AuGaO2 in R-3m; r2SCAN meta-GGA (remark: may be too low, without LO-TO splitting); maximum phonon wavenumber: 710 cm^-1
Ni9O10 in P-1; r²SCAN+U; maximum phonon wavenumber: 596 cm^-1; maximum longitudinal phonon frequency at the Gamma point: 580 cm^-1; first moment of the normalized phonon density of states: 342 cm^-1; Debye temperature from the mean lattice vibrational frequency: 656 K; widest phononic band gap: 9 cm^-1; ZPE: 63.6 meV per atom
Cu3Si in Pmmn; r2SCAN meta-GGA; maximum phonon wavenumber: 323 cm^-1; first moment of the normalized phonon density of states: 185 cm^-1; Debye temperature from the mean lattice vibrational frequency: 355 K; widest phononic band gap: 18 cm^-1; ZPE: 34.4 meV per atom; specific heat cv at 298 K: 0.424 kJ/(kg K)
MgZnSeS in R3m; r2SCAN meta-GGA; maximum phonon wavenumber: 387 cm^-1; maximum longitudinal phonon frequency at the Gamma point: 387 cm^-1; first moment of the normalized phonon density of states: 201 cm^-1; Debye temperature from the mean lattice vibrational frequency: 386 K; widest phononic band gap: 18 cm^-1; ZPE: 37.4 meV per atom
Sr5NbN4F2 in Amm2; r2SCAN meta-GGA (remark: has imaginary modes; may be too low, without LO-TO splitting); maximum phonon wavenumber: 768 cm^-1
Y3CuSiSe7 in P63; r2SCAN meta-GGA; maximum phonon wavenumber: 454 cm^-1; maximum longitudinal phonon frequency at the Gamma point: 450 cm^-1; first moment of the normalized phonon density of states: 160 cm^-1; Debye temperature from the mean lattice vibrational frequency: 307 K; widest phononic band gap: 159 cm^-1; ZPE: 29.7 meV per atom
Sr2Zn2O2TeS in P3m1; r2SCAN meta-GGA; maximum phonon wavenumber: 601 cm^-1; maximum longitudinal phonon frequency at the Gamma point: 601 cm^-1; first moment of the normalized phonon density of states: 204 cm^-1; Debye temperature from the mean lattice vibrational frequency: 392 K; widest phononic band gap: 126 cm^-1; ZPE: 38.0 meV per atom
Nd2O2Te (neodymium oxytelluride) in I4/mmm; r2SCAN meta-GGA; maximum phonon wavenumber: 558 cm^-1; maximum longitudinal phonon frequency at the Gamma point: 537 cm^-1; first moment of the normalized phonon density of states: 234 cm^-1; Debye temperature from the mean lattice vibrational frequency: 448 K; widest phononic band gap: 112 cm^-1; ZPE: 43.5 meV per atom
Ba3Cr2WO9 in P63/mmc; r²SCAN+U; maximum phonon wavenumber: 817 cm^-1; first moment of the normalized phonon density of states: 332 cm^-1; Debye temperature from the mean lattice vibrational frequency: 636 K; widest phononic band gap: 68 cm^-1; ZPE: 61.7 meV per atom; specific heat cv at 298 K: 0.349 kJ/(kg K)
Mn2GaCr3S8 in R-3m; r2SCAN meta-GGA; maximum phonon wavenumber: 384 cm^-1; maximum longitudinal phonon frequency at the Gamma point: 378 cm^-1; first moment of the normalized phonon density of states: 237 cm^-1; Debye temperature from the mean lattice vibrational frequency: 455 K; widest phononic band gap: 0 cm^-1; ZPE: 44.1 meV per atom
Ti6Ni7Al16 in Fm-3m; r2SCAN meta-GGA; maximum phonon wavenumber: 435 cm^-1; first moment of the normalized phonon density of states: 260 cm^-1; Debye temperature from the mean lattice vibrational frequency: 498 K; widest phononic band gap: 14 cm^-1; ZPE: 48.3 meV per atom; specific heat cv at 298 K: 0.556 kJ/(kg K)
AsP in R-3m; r²SCAN+rVV10; maximum phonon wavenumber: 382 cm^-1; first moment of the normalized phonon density of states: 213 cm^-1; Debye temperature from the mean lattice vibrational frequency: 409 K; widest phononic band gap: 91 cm^-1; ZPE: 39.6 meV per atom; specific heat cv at 298 K: 0.425 kJ/(kg K)